Compound	Symmetry	Case	Functional	Surface energy per unit area [J m⁻²]
Sc2In2GaN5	Immm	(010) surface, 6.8 Å film	r2SCAN+rVV10	1.28
CuSnSbSe3	P21/m	(010) surface, 4.0 Å film	PBEsol	0.27